DFT results

(305)[010] symmetric tilt GB in C11b-structure WSi2 by LAK + Landauer transport (remark: the same calculation in r2SCAN missed its lab check on pure metals' clean boundaries; a lower structure may exist; sensitive to the cell, as the crystal has few channels) → specific resistance 13.1 fΩ m², mean electron reflection probability 65.7 %, G/A (Landauer) 0.05016 ×10¹⁵ S/m²
the antiphase boundary on (3 1 0) with displacement vector 1/2[1 -1 1] in CsCl-type OsAl by r2SCAN + Landauer transport (remark: this method missed its lab check on pure metals' clean boundaries) → specific resistance 2.22 fΩ m², mean electron reflection probability 74.3 %, G/A (Landauer) 0.3353 ×10¹⁵ S/m²